DFT results

At the r²SCAN+rVV10 level, partially Br-exchanged GaN(101̄0) (1.0 NH₂ per nm² replaced by Br), originally with one NH₂ on each top Ga and one H on each top N (surface unit cell of 0.99 nm²) shows a shift of the vacuum level from the unmodified surface (against the potential deep in the slab) of 0.44 eV. According to r²SCAN+rVV10, OH-terminated Si(111) (one OH per top Si) with 7.8 OH per nm² replaced by Cl (surface unit cell of 1.15 nm²) (remark: this method missed its lab check on level shifts) has a shift of the vacuum level from the unmodified surface (against the potential deep in the slab) of 1.47 eV.